Calculations on a two-dimensional (2D) nanosheet of ordered MoS₁.₅Te₀.₂₅Se₀.₂₅ with LDA (remark: doubtful: it includes the strain energy of another functional's geometry) yield a ΔE_mix vs. isostructural 2D Mo₂S₃Se and 2D Mo₂S₃Te of 1.856 meV per atom.